DFT results

[r2SCAN] amorphous InGaZnO₄ quenched at 270 K/ps, In atom (bonded to 5 O; 3.78 Å from the defect) at interstitial H (charge -1; as H on metal; nearest metals In at 1.7 Å, Zn at 3.0 Å, Ga at 3.2 Å, Zn at 3.4 Å and Zn at 3.5 Å) (remark: not checked against measurements; a learned potential made the glass; usually not the lowest form at this charge; without the cell's charged background, about 0.2 eV higher per unit of positive charge; with the core hole its sign may differ): initial-state In 1s binding energy relative to the average for indium in the defect-free film = 0.20 eV, initial-state ΔBE(In 1s) vs. the same atom without the defect = -0.07 eV